Calculated properties

formula & symmetry & system & functional & remark & result \\
\hline
CoPt2Ni3 & P-3m1 & - & HSE12s & - & density of states N(E) averaged over approximately EF ± 0.2 eV 0.242 states/eV per atom; spin polarization around the Fermi energy 5.51 % \\
As2 Pd1 Y2 & P6₃mc, no. 186 & (101̄0)-oriented surface, film 7.4 angstroms in thickness & PBEsol & doubtful & density of states N(E) averaged over approximately EF ± 0.2 eV 0.453 states/eV per atom \\
CaPdPtGe2 & P4/nmm & - & LDA & - & density of states N(E) averaged over approximately EF ± 0.2 eV 0.452 states/eV per atom \\
La1 Pt2 Sc1 Zn1 & I4̄m2, no. 119 & (1 0 0)-oriented surface, film 6.1 angstroms in thickness & MS-B86bl & - & density of states N(E) averaged over approximately EF ± 0.2 eV 0.616 states/eV per atom \\
In1 Pt3 & I4/mmm, no. 139 & (1 0 0)-oriented surface, film 8.1 angstroms in thickness & PBEsol & - & density of states N(E) averaged over approximately EF ± 0.2 eV 0.836 states/eV per atom \\
Mg2Pd2Ga3 & - & (001) film, about 12 Å thick (on the ordered crystal's own axes), with Al for the outermost Ga & LDA & - & density of states N(E) averaged over approximately EF ± 0.2 eV 0.350 states/eV per atom \\
SrCaAu2Zn2 & P-3m1 & (11-20) surface, 6.8 Å film & LDA & doubtful & density of states N(E) averaged over approximately EF ± 0.2 eV 0.572 states/eV per atom \\
LaPd2Ga & R-3m & - & rev-vdW-DF2 & - & density of states N(E) averaged over approximately EF ± 0.2 eV 0.518 states/eV per atom; ⟨vF⟩ 5.457 10⁵ m/s \\
Al1 Ga1 Sc1 & - & film, in (001) orientation,, slab thickness of about 8 Å, surface indexed in the ordered cell & PBEsol+SOC & - & density of states N(E) averaged over approximately EF ± 0.2 eV 0.637 states/eV per atom \\
Ag3Te & Pm-3m & - & r²SCAN & - & density of states N(E) averaged over approximately EF ± 0.2 eV 0.205 states/eV per atom; ⟨vF⟩ 10.59 10⁵ m/s \\
Nb2MoGa2 & P4/mbm & (101) surface, 10.9 Å film & r2SCAN+SOC & - & density of states N(E) averaged over approximately EF ± 0.2 eV 0.545 states/eV per atom \\
Nb1 W8 & - & film, in (100) orientation,, roughly 10 Å in thickness, outermost W sites occupied by Mo & HSE06 & doubtful & density of states N(E) averaged over approximately EF ± 0.2 eV 0.658 states/eV per atom \\
LaAlGe2 & Cmcm & (001) surface, 11.8 Å film & BEEF-vdW & - & density of states N(E) averaged over approximately EF ± 0.2 eV 0.448 states/eV per atom \\
Al1 Mn2 Mo1 & P4/mmm, no. 123 & - & PBEsol & - & density of states N(E) averaged over approximately EF ± 0.2 eV 1.002 states/eV per atom; ⟨vF⟩ 2.096 10⁵ m/s; spin polarization around the Fermi energy -52.58 %; shear modulus (VRH average) 109.0 GPa; aggregate Young's modulus Y (VRH) 281.3 GPa; single-crystal elastic constant C11 393.2 GPa \\
CoPd3Ni4 & I4/mmm & - & HSE06 & doubtful: the run may have ended in a false, metastable or unconverged electronic or spin state & density of states N(E) averaged over approximately EF ± 0.2 eV 0.413 states/eV per atom; spin polarization around the Fermi energy -49.45 %; highest spin moment of any atom 2.201 μB \\
Ir5 Mg1 Mo4 & P4/mmm, no. 123 & (1 1 0)-oriented surface, film 7.8 angstroms in thickness & r2SCAN+SOC & doubtful & density of states N(E) averaged over approximately EF ± 0.2 eV 0.832 states/eV per atom \\
Ba3 N3 Ru1 & P6₃/m, no. 176 & (0001)-oriented surface, film 5.5 angstroms in thickness & LDA & - & density of states N(E) averaged over approximately EF ± 0.2 eV 1.220 states/eV per atom \\
Ag1 Ca2 In1 & Fm3̄m, no. 225 & (1 1 0)-oriented surface, film 10.5 angstroms in thickness & r²SCAN & - & density of states N(E) averaged over approximately EF ± 0.2 eV 0.665 states/eV per atom \\
Au2 In7 Sr3 & C2/m, no. 12 & (1 0 0)-oriented surface, film 15.0 angstroms in thickness & BEEF-vdW & doubtful & density of states N(E) averaged over approximately EF ± 0.2 eV 0.505 states/eV per atom \\
Au2 Mg1 Sr1 Zn2 & P3̄m1, no. 164 & - & PBEsol & - & density of states N(E) averaged over approximately EF ± 0.2 eV 0.401 states/eV per atom; shear modulus (VRH average) 27.50 GPa; aggregate Young's modulus Y (VRH) 72.47 GPa; single-crystal elastic constant C11 136.6 GPa; single-crystal elastic constant C12 66.49 GPa; single-crystal elastic constant C13 37.68 GPa \\
Au1 In4 Ti5 & P4/mmm, no. 123 & (1 0 1)-oriented surface, film 11.7 angstroms in thickness & r2SCAN+SOC & - & density of states N(E) averaged over approximately EF ± 0.2 eV 0.912 states/eV per atom \\
N1 Zr2 & P3̄m1, no. 164 & (101̄0)-oriented surface, film 5.6 angstroms in thickness & LDA & - & density of states N(E) averaged over approximately EF ± 0.2 eV 1.233 states/eV per atom \\
Ni7Cu2 & P-62m & (10-10) surface, 5.9 Å film & BEEF-vdW & - & density of states N(E) averaged over approximately EF ± 0.2 eV 1.567 states/eV per atom; spin polarization around the Fermi energy -77.27 %; highest spin moment of any atom 0.740 μB \\
Ca2 N5 W2 & C2/m, no. 12 & (0 0 1)-oriented surface, film 22.8 angstroms in thickness & PBEsol & - & density of states N(E) averaged over approximately EF ± 0.2 eV 0.267 states/eV per atom \\
beta-diniobium carbide & P3̄1m, no. 162 & - & GAM & - & density of states N(E) averaged over approximately EF ± 0.2 eV 0.449 states/eV per atom \\
As2 Ni4 Sc1 & P4₂/mnm, no. 136 & (0 0 1)-oriented surface, film 9.3 angstroms in thickness & HSE06 & - & density of states N(E) averaged over approximately EF ± 0.2 eV 0.512 states/eV per atom \\
aluminum diboride & P6/mmm, no. 191 & - & HISS & - & density of states N(E) averaged over approximately EF ± 0.2 eV 0.105 states/eV per atom \\
Cu2 Pd1 Y3 & P4/mmm, no. 123 & (1 1 0)-oriented surface, film 7.3 angstroms in thickness & HSE06 & - & density of states N(E) averaged over approximately EF ± 0.2 eV 0.678 states/eV per atom \\
RaCrS2 & - & (001) film, about 9 Å thick (on the ordered crystal's own axes), with Te for the outermost S & PBEsol & - & density of states N(E) averaged over approximately EF ± 0.2 eV 0.153 states/eV per atom; spin polarization around the Fermi energy 78.77 %; highest spin moment of any atom 3.367 μB \\
La2 Sb1 Se1 & R3̄m, no. 166 & (112̄0)-oriented surface, film 4.4 angstroms in thickness & r²SCAN & doubtful & density of states N(E) averaged over approximately EF ± 0.2 eV 0.704 states/eV per atom \\
MoRu2Si & P4/mmm & (110) surface, 8.1 Å film & HSE06 & - & density of states N(E) averaged over approximately EF ± 0.2 eV 0.419 states/eV per atom \\
C1 Ga2 V6 & I4/mmm, no. 139 & (1 0 1)-oriented surface, film 4.4 angstroms in thickness & PBEsol & - & density of states N(E) averaged over approximately EF ± 0.2 eV 1.297 states/eV per atom \\